Computed values

Rb₂K₂IrO₄ in C2/m; r²SCAN; field gradient Vzz (Ir) 54.5 ×10²¹ V/m²; field gradient's asymmetry (Ir) 0.01; quadrupole coupling size (Ir) 1075 MHz; highest NQR line (Ir) 537 MHz
Ba₂AgAu₂ in P4/mbm; r²SCAN; field gradient Vzz (Au) 15.8 ×10²¹ V/m²; field gradient's asymmetry (Au) 0.07; quadrupole coupling size (Au) 209 MHz; highest NQR line (Au) 105 MHz
Mg₂IrAg in P4/mmm; r²SCAN; field gradient Vzz (Ir) -17.0 ×10²¹ V/m²; field gradient's asymmetry (Ir) 0.00
Y3C in R-3m; r²SCAN; field gradient Vzz (C) 0.58 ×10²¹ V/m²; field gradient's asymmetry (C) 0.00
LaIrPdP₂ in P4/nmm; r²SCAN; field gradient Vzz (Ir) -7.35 ×10²¹ V/m²; field gradient's asymmetry (Ir) 0.00
LaHf₂Ir₂ in I4/mmm; r²SCAN; field gradient Vzz (Hf) 21.5 ×10²¹ V/m²
CaHg₄F₁₂ in I4/mmm; r²SCAN; field gradient Vzz (Hg) -9.03 ×10²¹ V/m²; field gradient's asymmetry (Hg) 0.21
Sc₅Ir₂Sn₄ in Pbam; r²SCAN; field gradient Vzz (Ir) 26.4 ×10²¹ V/m²; field gradient's asymmetry (Ir) 0.17; quadrupole coupling size (Ir) 522 MHz; highest NQR line (Ir) 262 MHz
Ca2HgSb in Amm2; r2SCAN+rVV10; field gradient Vzz (Hg) 12.7 ×10²¹ V/m²; field gradient's asymmetry (Hg) 0.88; quadrupole coupling size (Hg) 119 MHz; highest NQR line (Hg) 66.7 MHz
Sc4AuSnO in Cmcm; r²SCAN; field gradient Vzz (Au) 22.2 ×10²¹ V/m²; field gradient's asymmetry (Au) 0.19; quadrupole coupling size (Au) 294 MHz; highest NQR line (Au) 148 MHz
filled skutterudite LaPt₄Ge₁₂; r²SCAN; field gradient Vzz (Pt) 6.34 ×10²¹ V/m²; field gradient's asymmetry (Pt) 0.00
Sr₂Pt₄Al₅ in Fmmm; r²SCAN; field gradient Vzz (Pt) -10.2 ×10²¹ V/m²; field gradient's asymmetry (Pt) 0.57
Ca₆AuN in C2/m; r2SCAN+rVV10; field gradient Vzz (Au) 10.6 ×10²¹ V/m²; field gradient's asymmetry (Au) 0.57; quadrupole coupling size (Au) 140 MHz; highest NQR line (Au) 73.6 MHz; field gradient Vzz (N) 0.36 ×10²¹ V/m²; field gradient's asymmetry (N) 0.53
Pd₂AuZn₄ in I4/mmm; r²SCAN; field gradient Vzz (Au) 16.0 ×10²¹ V/m²; field gradient's asymmetry (Au) 0.00
Sc4PtAu3 in Pmmm; r²SCAN; field gradient Vzz (Pt) -3.25 ×10²¹ V/m²; field gradient's asymmetry (Pt) 0.54
Zr₄AuC₂ in Cmcm; r²SCAN; field gradient Vzz (Au) 28.0 ×10²¹ V/m²; field gradient's asymmetry (Au) 0.87; quadrupole coupling size (Au) 371 MHz; highest NQR line (Au) 208 MHz
BaAuGa₂Si in Imm2; r²SCAN; field gradient Vzz (Au) 13.5 ×10²¹ V/m²; field gradient's asymmetry (Au) 0.96
HfPtIn in P6̄2c; r²SCAN; field gradient Vzz (Hf) 13.3 ×10²¹ V/m²; field gradient's asymmetry (Hf) 0.78; quadrupole coupling size (Hf) 1082 MHz; highest NQR line (Hf) 217 MHz
TiRhIr6 in Fm-3m; r²SCAN; field gradient Vzz (Ir) 8.02 ×10²¹ V/m²; field gradient's asymmetry (Ir) 0.15; quadrupole coupling size (Ir) 158 MHz; highest NQR line (Ir) 79.4 MHz
Zr₂AuZn in P4/mmm; r²SCAN; field gradient Vzz (Au) -17.5 ×10²¹ V/m²; field gradient's asymmetry (Au) 0.00
Au₂SiS₃ in Cmc2₁; r2SCAN+rVV10; field gradient Vzz (Au) -40.1 ×10²¹ V/m²; field gradient's asymmetry (Au) 0.39; quadrupole coupling size (Au) 531 MHz; highest NQR line (Au) 272 MHz
NiIrSi in Pnma; r²SCAN; field gradient Vzz (Ir) 9.82 ×10²¹ V/m²; field gradient's asymmetry (Ir) 0.15
SrAu₆Ge in R3̄m; r²SCAN; field gradient Vzz (Au) -16.1 ×10²¹ V/m²; field gradient's asymmetry (Au) 0.05
Na2PdPtIn4 in Amm2; r²SCAN; field gradient Vzz (Pt) 11.5 ×10²¹ V/m²; field gradient's asymmetry (Pt) 0.85